{"formula": "LaLuO3 crystallized in a perovskite lattice", "case": "P21/m film in (001) orientation, strained -2% along both in-plane directions, a ≤ b in the pseudocubic basis", "xc": "PBEsol on r²SCAN+rVV10 geometries", "remark": "this method missed its lab check", "optical relative permittivity parallel to a": 4.72, "bb component of the electronic dielectric tensor": 4.53, "clamped-ion dielectric constant in the c direction": 4.76}